{"compound": "Co4Pd3Ni3", "space_group": "P3m1", "method": "PET-OMat-S (machine-learned potential)", "mean atomic volume [Å³ per atom]": 12.4}